| Crystal | System | Theory | Remark | Result |
|---|---|---|---|---|
| the reaction CH3CH* → CH3* + CH* on Si-terminated tetragonal WSi2(112) | - | rev-vdW-DF2 | this method missed its lab check; the surface itself rearranges | activation barrier from the adsorbed reactant 1.84 eV |
| wurtzite AlN doped with 50% Sc on the cation sites | stress-free, one Al24Sc24N48 SQS, most favourable unconstrained ferroelectric reversal path identified in a cell of 48 f.u. | HSE06 on r²SCAN+rVV10 geometries | the saddle is unconfirmed | calculated band gap (at the transition state) 2.27 eV |
| dissociative ionization of gaseous Bi(SH) to Bi + SH⁺ + 2 e⁻ by electron impact | - | B2GP-PLYP-D3(BJ)//ωB97X-D3(BJ) | not checked against measurements | thermochemical threshold energy at 0 K 12.55 eV |
| AlClF* → AlCl* + F* on Al/Ir-terminated IrAl(110) | - | r²SCAN+rVV10//rev-vdW-DF2 | the same calculation in rev-vdW-DF2 missed its lab check | activation barrier from the adsorbed reactant 1.02 eV |